Computed values

free-standing (101) slab of tetragonal (P42/nmc) Hf0.5Zr0.5O2 with 6 cation layers, indexed on a 3.6 × 3.6 × 5.2 Å cell, Hf and Zr in alternate planes, bare, doped with 1 N for O and 1 F for O per 45 Å² cell, dopants in the second cation layer; r2SCAN on r2SCAN+rVV10 geometries (remark: the same calculation in r2SCAN+rVV10 missed its lab check; the doped film is only metastable; the doped film is only metastable with the dopants in the middle); segregation energy relative to the middle of the film (negative if favorable): -0.489 eV per N
free-standing (010) slab of polar orthorhombic (Pca21) ZrO2 with 6 cation layers, polar axis c, 2×1 cell, bare, doped with 2 N for O and 1 O vacancy per 54 Å² cell, dopants in the outermost cation layer; LDA on r2SCAN+rVV10 geometries (remark: the same calculation in r2SCAN+rVV10 missed its lab check; includes a rearrangement of a face with the dopants in the middle); segregation energy relative to the middle of the film (negative if favorable): -0.125 eV per N